DFT results

| crystal | method | remark | reaction energy to form it from the gases CH$_4$, NH$_3$ and H$_2$ [eV] |
|---|---|---|---|
| CH$_3$C(CH)NCHCH* on NiSi(010) (Ni/Si termination, cell with b < a < c) | optB88-vdW//rev-vdW-DF2 | the same calculation in rev-vdW-DF2 missed its lab check | 4.25 |